Calculations on Na₄AgI₅ (Immm) with r2SCAN yield a direction-averaged hole mass mh (harmonic mean) of 1.290 mₑ.

Calculations on BaGaAlTe₄ (P4/nbm) with PBEsol yield a direction-averaged hole mass mh (harmonic mean) of 0.290 mₑ, a polycrystalline shear modulus in the Voigt-Reuss-Hill approximation of 14.20 GPa, a polycrystalline Young's modulus (Hill) of 35.78 GPa, an elastic tensor component C11 of 38.33 GPa and an elastic tensor component C12 of 15.67 GPa.

With LDA, we obtain for LiHfPtGa (F-43m) a direction-averaged hole mass mh (harmonic mean) of 0.652 mₑ.

With r2SCAN+rVV10, we obtain for In2Ga4AlN7 (Imm2) a direction-averaged hole mass mh (harmonic mean) of 0.450 mₑ.

Calculations on La₂SeSHF (P3m1) (1 + 1 superlattice) with PBEsol yield a direction-averaged hole mass mh (harmonic mean) of 1.274 mₑ, a polycrystalline shear modulus in the Voigt-Reuss-Hill approximation of 50.31 GPa, a polycrystalline Young's modulus (Hill) of 126.5 GPa, a maximum zone-centre vibrational frequency of the computational cell of 981.5 cm^-1, a VRH Poisson's ratio of 0.258 and a vL (polycrystal) of 5.078 km s⁻¹.

With WC, we obtain for ZnSc2ZrN4 (I-4) a direction-averaged hole mass mh (harmonic mean) of 1.929 mₑ.

With LAK, we obtain for Sn₂Si₃Ge₃ (Pm) a direction-averaged hole mass mh (harmonic mean) of 0.147 mₑ.

With MVS, we obtain for Ga₃AlSbAs₃ (Pmm2) (remark: doubtful) a direction-averaged hole mass mh (harmonic mean) of 0.241 mₑ.

Calculations on BaPb₄SnS₆ (C2/m) with PBEsol yield a direction-averaged hole mass mh (harmonic mean) of 0.281 mₑ, a polycrystalline shear modulus in the Voigt-Reuss-Hill approximation of 28.05 GPa, a polycrystalline Young's modulus (Hill) of 72.07 GPa, a maximum zone-centre vibrational frequency of the computational cell of 238.9 cm^-1, an enthalpy of mixing ΔH_mix from the C2/m end members Ba₅SnS₆ and Pb₅SnS₆ of 3.068 meV/atom and a VRH Poisson's ratio of 0.285.

Calculations on caesium tetrachlorozincate (Cs₂ZnCl₄) (I4/mmm) with HLE16 (remark: doubtful) yield a direction-averaged hole mass mh (harmonic mean) of 2.349 mₑ.

Calculations on CaHg₃F₈ (Pm-3m) with LDA (remark: doubtful) yield a direction-averaged hole mass mh (harmonic mean) of 2.412 mₑ.

With PBEsol, we obtain for Ba2CdWO6 (I4/m) (remark: doubtful: two programs disagree under PBEsol) a direction-averaged hole mass mh (harmonic mean) of 0.967 mₑ.

With r2SCAN+rVV10, we obtain for CaGeI₄ (C2/m) (remark: doubtful) a direction-averaged hole mass mh (harmonic mean) of 0.964 mₑ.

With optB88-vdW, we obtain for Au₂HgGeS₂Te₂ (C2) (remark: doubtful) a direction-averaged hole mass mh (harmonic mean) of 0.828 mₑ.

Calculations on SnSiO₄ (P2/c) with PBEsol (remark: doubtful) yield a direction-averaged hole mass mh (harmonic mean) of 1.949 mₑ.

Calculations on Ca₂SrI₆ (P-62m) with vdW-DF2 (remark: doubtful) yield a direction-averaged hole mass mh (harmonic mean) of 0.812 mₑ.

With r2SCAN+D3(BJ)-ATM, we obtain for RbMgInBr6 (P312) (remark: doubtful) a direction-averaged hole mass mh (harmonic mean) of 1.645 mₑ.

Calculations on KRb₃Cl₄F₄ (Amm2) with r2SCAN+rVV10 yield a direction-averaged hole mass mh (harmonic mean) of 3.253 mₑ and an enthalpy of mixing ΔH_mix from the I4/mmm end members RbClF and KClF of 4.660 meV/atom.

With r2SCAN+D3(BJ)-ATM, we obtain for SrMgSe₄ (I222) a direction-averaged hole mass mh (harmonic mean) of 0.666 mₑ.

With r2SCAN, we obtain for ZnGa₂Se₃Te (P1) a direction-averaged hole mass mh (harmonic mean) of 0.311 mₑ and a maximum zone-centre vibrational frequency of the computational cell of 243.5 cm^-1.

With AK13, we obtain for SrAl₂Ge₂O₈ (P-3) (remark: doubtful) a direction-averaged hole mass mh (harmonic mean) of 8.302 mₑ.

With r2SCAN, we obtain for CdPbSe2 (C2/m) a direction-averaged hole mass mh (harmonic mean) of 0.314 mₑ, a polycrystalline shear modulus in the Voigt-Reuss-Hill approximation of 25.36 GPa, a polycrystalline Young's modulus (Hill) of 66.28 GPa, a maximum zone-centre vibrational frequency of the computational cell of 159.7 cm^-1, an enthalpy of mixing ΔH_mix from the Fm-3m end members PbSe and CdSe of 15.25 meV/atom and a VRH Poisson's ratio of 0.307.

Calculations on Cs₆OTe₂ (Fm-3m) with TASK yield a direction-averaged hole mass mh (harmonic mean) of 0.924 mₑ.

Calculations on AlNbO4 (F-43m) with PBEsol (remark: doubtful) yield a direction-averaged hole mass mh (harmonic mean) of 2.319 mₑ.

Calculations on Cs₂K₃NaH₄Cl₂ (C2) with PBEsol (remark: doubtful) yield a direction-averaged hole mass mh (harmonic mean) of 2.099 mₑ.

Calculations on Mg₂SeTe (P4/mmm) with MS2 yield a direction-averaged hole mass mh (harmonic mean) of 0.378 mₑ.

With r2SCAN, we obtain for AlB₂PAs₂ (Imm2) a direction-averaged hole mass mh (harmonic mean) of 0.258 mₑ.

Calculations on Ca₄Zr₃O₁₀ (I4/mmm) with PBEsol yield a direction-averaged hole mass mh (harmonic mean) of 1.388 mₑ.

With r2SCAN+D3(BJ), we obtain for NbS₂IBr (P-1) (remark: doubtful) a direction-averaged hole mass mh (harmonic mean) of 1.822 mₑ.

With LDA, we obtain for RbNa₂AgSO (Pmn2₁) a direction-averaged hole mass mh (harmonic mean) of 1.891 mₑ.

With LDA, we obtain for RbCs₄AuP₂ (R-3m) a direction-averaged hole mass mh (harmonic mean) of 0.603 mₑ, a polycrystalline shear modulus in the Voigt-Reuss-Hill approximation of 8.67 GPa, a polycrystalline Young's modulus (Hill) of 23.15 GPa, an elastic tensor component C11 of 40.76 GPa and an elastic tensor component C12 of 21.90 GPa.

With LDA, we obtain for NaLi2AuI4 (I-42m) a direction-averaged hole mass mh (harmonic mean) of 0.910 mₑ.